Computed values

Crystal, Case, Method, Remark, Result
unsupported (001) thin film of I41/amd anatase TiO2 with a thickness of 10 metal-atom layers, bare surfaces, one-shot HSE06 on r2SCAN+rVV10 orbitals and geometries, this method missed its lab check; the k-mesh can miss a band edge, ionisation energy I from bulk E_v (mean of top and bottom faces) 7.92 eV
M-phase (P21/c) HfO2 (111) film with 3 layers of metal ions and vacuum on both sides, bare surfaces, HSE06 on r2SCAN+rVV10 geometries, not checked against measurements; the k-mesh can miss a band edge, mean ionization potential (IP) of the top and bottom surfaces 7.81 eV; χ (mean of both faces) 2.18 eV; calculated VBM–CBM gap (counting any surface states) 5.6 eV
free-standing (100) film of 6 cation layers cut from body-centred tetragonal (P42/mnm) GaN, "2×1 slab supercell, top and bottom each binding 2 H2O per 35 Å² cell, (hkl) in the 5.5 × 5.5 × 3.2 Å setting", one-shot HSE06 on r2SCAN+rVV10 orbitals and geometries, not checked against measurements; sensitive to the arrangement of H; the k-mesh can miss a band edge, mean ionization potential (IP) of the top and bottom surfaces 5.25 eV; χ (mean of both faces) 2.01 eV; calculated VBM–CBM gap (counting any surface states) 3.2 eV
M-phase (P21/c) Hf0.5Zr0.5O2 (001) film with 6 layers of metal ions and vacuum on both sides, "Hf and Zr planes interleaved one by one, +1.5% applied biaxial strain, both faces bare", one-shot HSE06 on r2SCAN+rVV10 orbitals and geometries, this method missed its lab check; the k-mesh can miss a band edge, bulk-referenced IP of the surface with the higher vacuum energy 8.35 eV; ionization energy from the bulk VBM at the surface with the lower vacuum level 8.27 eV
free-standing (100) slab of antipolar orthorhombic (Pbca) ZrO2 with 2 cation layers, "indices based on a 10.1 × 5.3 × 5.1 Å unit cell, bare surfaces", r2SCAN+rVV10, not checked against measurements; the k-mesh can miss a band edge, mean ionization potential (IP) of the top and bottom surfaces 7.47 eV; χ (mean of both faces) 3.31 eV; calculated VBM–CBM gap (counting any surface states) 4.2 eV
a free-standing (-111) film of 6 cation layers cut from monoclinic (P21/c) HfO2, "bare, doped with 1 La for Hf and 1 interstitial H per 44 Å² cell, dopants in the middle layers", r2SCAN+rVV10, not checked against measurements; the k-mesh can miss a band edge, IE (higher-E_vac face) 6.81 eV; ionization potential (IP) at the face with the lower vacuum level 6.18 eV; electron affinity of the surface with the higher vacuum level 3.22 eV; E_EA on the low-vacuum-level side of the slab 2.59 eV; calculated VBM–CBM gap (counting any surface states) 3.6 eV
"substrate-free HfO2 film with a thickness of 6 cation layers, cut parallel to the (100) plane of the polar Pca21 crystal", "polar axis c, 1×2 cell, bare, doped with 1 Ti for Hf per 51 Å² cell, dopants in the outermost cation layer", r2SCAN+rVV10, not checked against measurements; the k-mesh can miss a band edge, ionisation energy at the face closer to the dopants 8.49 eV; ionization energy at the surface far from the dopants 7.66 eV; electron affinity of the surface near the dopants 4.32 eV; electron affinity E_ea of the film face away from the dopants 3.49 eV; calculated VBM–CBM gap (counting any surface states) 4.2 eV
"a free-standing (0001) film of 6 cation layers cut from α (corundum, R-3c) Ga2O3", "indexed on a 5.0 × 5.0 × 13.4 Å cell, with 1 HF taken up on each face per 22 Å² cell", r2SCAN+rVV10, not checked against measurements; sensitive to the arrangement of H; the k-mesh can miss a band edge, mean ionization potential (IP) of the top and bottom surfaces 9.62 eV; χ (mean of both faces) 5.93 eV; calculated VBM–CBM gap (counting any surface states) 3.7 eV
a free-standing (0001) film of 6 cation layers cut from wurtzite (P63mc) AlN, "2×2 cell, with 2 × (F⁻ added on the positive face and H⁺ added on the negative face) per 33 Å² cell", r2SCAN+rVV10, the same calculation in HSE06 missed its lab check; sensitive to the arrangement of H; the k-mesh can miss a band edge, ionisation energy I from bulk E_v at the surface with positive bound charge 7.86 eV; bulk-based ionization potential (IP) of the negative polar face 7.35 eV
freestanding (110)-oriented rutile GeO2 (P42/mnm) film 4 cation layers thick, clean film held at +2% biaxial lattice strain, r2SCAN+rVV10, the same calculation in HSE06 missed its lab check; the k-mesh can miss a band edge, ionisation energy I from bulk E_v (mean of top and bottom faces) 8.34 eV
free-standing wurtzite (P6_3mc) ZnO(10-10) slab with 6 cation layers, "2×1 cell, with 1 × (O replaced by 2 Cl) on each face per 34 Å² cell", r2SCAN+rVV10, the same calculation in HSE06 missed its lab check; the k-mesh can miss a band edge, ionisation energy I from bulk E_v (mean of top and bottom faces) 7.14 eV
a free-standing (-111) film of 6 cation layers cut from monoclinic (P21/c) HfO2, "2×1 cell, bare, doped with 2 Al for Hf and 1 O vacancy per 87 Å² cell, dopants in the outermost cation layer", one-shot HSE06 on r2SCAN+rVV10 orbitals and geometries, not checked against measurements; the k-mesh can miss a band edge, ionisation energy at the face closer to the dopants 7.14 eV; ionization energy at the surface far from the dopants 7.60 eV; electron affinity of the surface near the dopants 1.72 eV; electron affinity E_ea of the film face away from the dopants 2.18 eV; calculated VBM–CBM gap (counting any surface states) 5.4 eV